Computed values

B3LYP-D4/C-PCM with 12 explicit outer waters run on aqueous [AsO2(OH)]²⁻ ion, trigonal-pyramidal geometry, singlet state finished: mean distance from arsenic to its oxo oxygen atoms = 1.760 Å, mean As–O(hydroxo) distance = 1.906 Å, average number of H-bonds donated to outer-shell waters = 1, average number of H-bonds accepted from outer-shell waters = 8